Computed values

According to r2SCAN, Zn impurity at the fcc Cu Σ9[1-10](111)/(-1-15) asymmetric tilt grain boundary (substituting for Cu 1.0 Å from the boundary plane, one solute atom per 1.00 nm²) (remark: this method missed its lab check) has a solute segregation energy, referenced to a substitutional site in bulk Cu (negative values favour segregation) of -0.09 eV.